DFT-PBEsol run on aragonite calcium carbonate(0 0 1), 4.0 Å film finished: electron affinity χ = 1.32 eV